DFT results

LiSr6Ca4Cr6O26 (01-12) surface (P-3, #147) | r²SCAN | work function: 3.70 eV
ReCoB (210) surface (Pnma, #62), non-spin-polarized | r²SCAN | work function: 5.23 eV